Simulation summary

formula; case; functional; remark; result
amorphous InGaZnO4; "O atom (neighbours Ga at 1.89 Å (which has 6 O), In at 2.11 Å (5 O), In at 2.26 Å (4 O); 2.88 Å from the defect) at an O vacancy (charge 0; the missing O was bonded to 2 In and 1 Ga; nearest metals Ga at 1.7 Å, In at 1.9 Å, In at 2.7 Å, In at 3.5 Å and In at 3.6 Å), 1 eV broadening, energy scale calibrated to ZnO's measured peak"; r2SCAN with a full core hole; "such values missed their lab check; a learned potential made the glass"; "oxygen K-edge XAS onset (0.25 Mb cross-section threshold) 530.90 eV; center of gravity of the O K-edge absorption from 528 to 548 eV 538.34 eV; O K-edge XANES peak energy (peak 1 of 3) 532.0 eV; hν at the 2nd of 3 O K-edge absorption maxima 534.6 eV; energy position of peak 3 of 3 in the O K-edge absorption spectrum 538.4 eV"
amorphous In-Ga-Zn oxide (In:Ga:Zn = 5:1:3); "O atom (neighbours In at 2.04 Å (which has 5 O), In at 2.04 Å (5 O), In at 2.13 Å (6 O); 2.35 Å from the defect) at an O vacancy (charge +2; the missing O was bonded to 3 In and 1 Zn; nearest metals In at 2.3 Å, In at 2.7 Å, Zn at 2.7 Å, In at 2.8 Å and In at 3.4 Å), 1 eV broadening, energy scale calibrated to ZnO's measured peak"; r2SCAN with half a core hole; "such values missed their lab check; a learned potential made the glass; includes a lasting rearrangement of the glass"; "oxygen K-edge XAS onset (0.25 Mb cross-section threshold) 531.01 eV; center of gravity of the O K-edge absorption from 528 to 548 eV 538.69 eV; O K-edge XANES peak energy (peak 1 of 3) 533.5 eV; hν at the 2nd of 3 O K-edge absorption maxima 538.7 eV; energy position of peak 3 of 3 in the O K-edge absorption spectrum 545.2 eV"
amorphous oxide with a metal composition of In:Ga:Zn = 5:1:6; "O atom (of a hydroxyl; neighbours Zn at 2.12 Å (which has 4 O), Zn at 2.18 Å (4 O), In at 2.22 Å (5 O); H at 0.972 Å; 0.97 Å from the defect) at interstitial H (charge +1; as a hydroxyl; nearest metals Zn at 2.5 Å, Zn at 2.6 Å, In at 2.7 Å, In at 3.0 Å and Zn at 3.3 Å), smeared by 1 eV, energy axis anchored to the peak position measured for ZnO"; LAK with a full core hole on r2SCAN geometries; "such values missed their lab check; a learned potential made the glass"; "oxygen K-edge XAS onset (0.25 Mb cross-section threshold) 533.28 eV; center of gravity of the O K-edge absorption from 528 to 548 eV 539.09 eV; O K-edge XANES peak energy (peak 1 of 2) 535.1 eV; hν at the 2nd of 2 O K-edge absorption maxima 539.5 eV"
amorphous In-Zn-O with In:Zn = 1:1; O atom (neighbours Zn at 1.92 Å (which has 4 O), In at 2.15 Å (6 O), In at 2.18 Å (6 O), In at 2.26 Å (6 O)), non-defective cell, melt-quench realization 4, spectrum broadened by 1 eV, photon energies calibrated using the experimental ZnO peak; LAK with a full core hole on r2SCAN geometries; "such values missed their lab check; a learned potential made the glass"; "oxygen K-edge XAS onset (0.25 Mb cross-section threshold) 531.94 eV; center of gravity of the O K-edge absorption from 528 to 548 eV 538.57 eV; O K-edge XANES peak energy (peak 1 of 4) 534.1 eV; hν at the 2nd of 4 O K-edge absorption maxima 538.5 eV; energy position of peak 3 of 4 in the O K-edge absorption spectrum 541.1 eV; O K-edge XANES peak energy (peak 4 of 4) 544.1 eV"
amorphous oxide with a metal composition of In:Ga:Zn = 3:1:2; O atom (neighbours In at 2.11 Å (which has 6 O), In at 2.17 Å (6 O), In at 2.19 Å (5 O), Zn at 2.23 Å (5 O)), non-defective cell, melt-quench realization 3, spectrum broadened by 1 eV, photon energies calibrated using the experimental ZnO peak; r2SCAN with half a core hole; "such values missed their lab check; a learned potential made the glass"; "oxygen K-edge XAS onset (0.25 Mb cross-section threshold) 531.04 eV; center of gravity of the O K-edge absorption from 528 to 548 eV 538.41 eV; O K-edge XANES peak energy (peak 1 of 4) 533.2 eV; hν at the 2nd of 4 O K-edge absorption maxima 535.7 eV; energy position of peak 3 of 4 in the O K-edge absorption spectrum 537.7 eV; O K-edge XANES peak energy (peak 4 of 4) 540.4 eV"
amorphous oxide with a metal composition of In:Ga:Zn = 4:1:1; "O atom (of a hydroxyl; neighbours In at 2.17 Å (which has 5 O), In at 2.24 Å (6 O), In at 2.33 Å (6 O); H at 0.977 Å; 0.98 Å from the defect) at interstitial H (charge +1; as a hydroxyl; nearest metals In at 2.5 Å, In at 2.6 Å, In at 2.8 Å, Ga at 3.1 Å and In at 3.1 Å), smeared by 1 eV, energy axis anchored to the peak position measured for ZnO"; r2SCAN with half a core hole; "such values missed their lab check; a learned potential made the glass"; "oxygen K-edge XAS onset (0.25 Mb cross-section threshold) 533.69 eV; center of gravity of the O K-edge absorption from 528 to 548 eV 539.62 eV; O K-edge XANES peak energy (peak 1 of 2) 535.5 eV; hν at the 2nd of 2 O K-edge absorption maxima 539.1 eV"
amorphous oxide with a metal composition of In:Ga:Zn = 1:3:2; O atom (neighbours Ga at 1.88 Å (which has 4 O), Ga at 1.93 Å (5 O), Zn at 1.93 Å (4 O)), non-defective cell, melt-quench realization 1, spectrum broadened by 1 eV, photon energies calibrated using the experimental ZnO peak; r2SCAN with half a core hole; "such values missed their lab check; a learned potential made the glass"; "oxygen K-edge XAS onset (0.25 Mb cross-section threshold) 532.79 eV; center of gravity of the O K-edge absorption from 528 to 548 eV 538.97 eV; O K-edge XANES peak energy (peak 1 of 2) 535.6 eV; hν at the 2nd of 2 O K-edge absorption maxima 541.8 eV"
amorphous oxide with a metal composition of In:Ga:Zn = 10:1:1; O atom (of those within 4 Å) whose 1s level changes most at an O vacancy (charge 0); LAK with a full core hole on r2SCAN geometries; "such values missed their lab check; a learned potential made the glass; most sites may ionize in a larger cell; some sites include a lasting rearrangement of the glass"; "O K-edge XAS leading-edge position at a cross section of 0.25 Mb, averaged across 14 absorbing sites, with 1 eV broadening and energies calibrated to the measured ZnO peak 531.21 eV; onset energy E_onset of the O K absorption edge at 0.25 Mb (smallest of 14 site values, 1 eV broadening, calibrated against the measured ZnO peak) 530.84 eV; onset energy E_onset of the O K absorption edge at 0.25 Mb (largest of 14 site values, 1 eV broadening, calibrated against the measured ZnO peak) 531.50 eV; O K-edge NEXAFS onset scatter (1σ, N = 14 sites) 0.19 eV; mean O K-edge absorption threshold energy over the 3 sites coordinated to 2 In and 1 Ga (defined at 0.25 Mb, 1 eV broadening, energy axis calibrated on the measured ZnO peak) 531.27 eV; O K-edge XAS onset energy averaged over the 5 sites coordinated by 4 In (at a cross section of 0.25 Mb, broadened by 1 eV, aligned to the experimental ZnO peak) 531.12 eV"
amorphous In-Zn-O with In:Zn = 1:3; "O atom (of a hydroxyl; neighbours Zn at 2.02 Å (which has 4 O), In at 2.23 Å (6 O), In at 2.50 Å (6 O); H at 0.993 Å; 0.99 Å from the defect) at interstitial H (charge +1; as a hydroxyl; nearest metals Zn at 2.1 Å, Zn at 2.4 Å, In at 2.6 Å, In at 2.7 Å and Zn at 2.7 Å), smeared by 1 eV, energy axis anchored to the peak position measured for ZnO"; r2SCAN with half a core hole; "such values missed their lab check; a learned potential made the glass; includes a lasting rearrangement of the glass"; "oxygen K-edge XAS onset (0.25 Mb cross-section threshold) 532.81 eV; center of gravity of the O K-edge absorption from 528 to 548 eV 539.90 eV; O K-edge XANES peak energy (peak 1 of 3) 534.6 eV; hν at the 2nd of 3 O K-edge absorption maxima 540.4 eV; energy position of peak 3 of 3 in the O K-edge absorption spectrum 542.8 eV"
amorphous oxide with a metal composition of In:Ga:Zn = 2:2:1; O atom (neighbours Ga at 1.82 Å (which has 4 O), Ga at 1.97 Å (4 O), In at 2.13 Å (6 O), Zn at 2.30 Å (5 O)), non-defective cell, melt-quench realization 4, spectrum broadened by 1 eV, photon energies calibrated using the experimental ZnO peak; LAK with a full core hole on r2SCAN geometries; "such values missed their lab check; a learned potential made the glass"; "oxygen K-edge XAS onset (0.25 Mb cross-section threshold) 532.60 eV; center of gravity of the O K-edge absorption from 528 to 548 eV 539.06 eV; O K-edge XANES peak energy (peak 1 of 4) 534.5 eV; hν at the 2nd of 4 O K-edge absorption maxima 539.5 eV; energy position of peak 3 of 4 in the O K-edge absorption spectrum 543.4 eV; O K-edge XANES peak energy (peak 4 of 4) 546.0 eV"
amorphous In-Ga-Zn oxide (In:Ga:Zn = 1:1:2); "O atom (neighbours Ga at 1.86 Å (which has 4 O), Zn at 1.91 Å (4 O), In at 2.13 Å (3 O); 3.41 Å from the defect) at an O vacancy (charge 0; the missing O was bonded to 1 In, 1 Ga and 2 Zn; nearest metals In at 1.5 Å, Zn at 2.2 Å, Zn at 2.3 Å, Ga at 2.7 Å and Zn at 3.5 Å), 1 eV broadening, energy scale calibrated to ZnO's measured peak"; LAK with a full core hole on r2SCAN geometries; "such values missed their lab check; a learned potential made the glass"; "oxygen K-edge XAS onset (0.25 Mb cross-section threshold) 531.99 eV; center of gravity of the O K-edge absorption from 528 to 548 eV 538.46 eV; O K-edge XANES peak energy (peak 1 of 5) 534.6 eV; hν at the 2nd of 5 O K-edge absorption maxima 535.8 eV; energy position of peak 3 of 5 in the O K-edge absorption spectrum 537.1 eV; O K-edge XANES peak energy (peak 4 of 5) 542.3 eV"
amorphous In-Ga-O with In:Ga = 3:1; O atom (neighbours Ga at 1.81 Å (which has 5 O), In at 2.08 Å (5 O), In at 2.09 Å (6 O)), non-defective cell, melt-quench realization 1, spectrum broadened by 1 eV, photon energies calibrated using the experimental ZnO peak; r2SCAN with half a core hole; "such values missed their lab check; a learned potential made the glass"; "oxygen K-edge XAS onset (0.25 Mb cross-section threshold) 531.79 eV; center of gravity of the O K-edge absorption from 528 to 548 eV 539.15 eV; O K-edge XANES peak energy (peak 1 of 4) 535.0 eV; hν at the 2nd of 4 O K-edge absorption maxima 536.3 eV; energy position of peak 3 of 4 in the O K-edge absorption spectrum 540.2 eV; O K-edge XANES peak energy (peak 4 of 4) 543.0 eV"
amorphous oxide with a metal composition of In:Ga:Zn = 4:2:3; O atom (neighbours Ga at 2.03 Å (which has 5 O), In at 2.07 Å (5 O), In at 2.16 Å (5 O)), non-defective cell, melt-quench realization 2, spectrum broadened by 1 eV, photon energies calibrated using the experimental ZnO peak; r2SCAN with half a core hole; "such values missed their lab check; a learned potential made the glass"; "oxygen K-edge XAS onset (0.25 Mb cross-section threshold) 530.95 eV; center of gravity of the O K-edge absorption from 528 to 548 eV 538.52 eV; O K-edge XANES peak energy (peak 1 of 4) 532.8 eV; hν at the 2nd of 4 O K-edge absorption maxima 534.9 eV; energy position of peak 3 of 4 in the O K-edge absorption spectrum 537.0 eV; O K-edge XANES peak energy (peak 4 of 4) 540.0 eV"
amorphous In-Ga-Zn oxide (In:Ga:Zn = 1:1:4); "O atom (neighbours Zn at 1.87 Å (which has 4 O), Zn at 2.07 Å (4 O), In at 2.10 Å (5 O), Zn at 2.44 Å (5 O); 3.99 Å from the defect) at an O vacancy (charge 0; the missing O was bonded to 1 Ga and 2 Zn; nearest metals Ga at 1.5 Å, Zn at 1.7 Å, Zn at 1.7 Å, Zn at 3.4 Å and Zn at 3.4 Å), 1 eV broadening, energy scale calibrated to ZnO's measured peak"; r2SCAN with a full core hole; "such values missed their lab check; a learned potential made the glass"; "oxygen K-edge XAS onset (0.25 Mb cross-section threshold) 531.25 eV; center of gravity of the O K-edge absorption from 528 to 548 eV 538.21 eV; O K-edge XANES peak energy (peak 1 of 3) 533.0 eV; hν at the 2nd of 3 O K-edge absorption maxima 536.4 eV; energy position of peak 3 of 3 in the O K-edge absorption spectrum 539.3 eV"
In₂O₃ in the amorphous phase; "O atom (neighbours In at 2.09 Å (which has 6 O), In at 2.14 Å (5 O), In at 2.17 Å (6 O), In at 2.20 Å (5 O); 3.01 Å from the defect) at an O vacancy (charge 0; the missing O was bonded to 4 In; nearest metals In at 1.6 Å, In at 1.8 Å, In at 2.2 Å, In at 2.5 Å and In at 3.6 Å), smeared by 1 eV, energy axis anchored to the peak position measured for ZnO"; r2SCAN with half a core hole; "such values missed their lab check; a learned potential made the glass"; "oxygen K-edge XAS onset (0.25 Mb cross-section threshold) 531.25 eV; center of gravity of the O K-edge absorption from 528 to 548 eV 538.75 eV; O K-edge XANES peak energy (peak 1 of 2) 533.6 eV; hν at the 2nd of 2 O K-edge absorption maxima 538.5 eV"
amorphous oxide with a metal composition of In:Ga:Zn = 2:1:1; mean spectrum of 8 random O atoms, non-defective cell, melt-quench realization 3, spectrum broadened by 1 eV, photon energies calibrated using the experimental ZnO peak; r2SCAN with half a core hole; "such values missed their lab check; a learned potential made the glass"; "oxygen K-edge XAS onset (0.25 Mb cross-section threshold) 531.46 eV; center of gravity of the O K-edge absorption from 528 to 548 eV 538.51 eV; O K-edge XANES peak energy (peak 1 of 2) 533.4 eV; hν at the 2nd of 2 O K-edge absorption maxima 539.1 eV"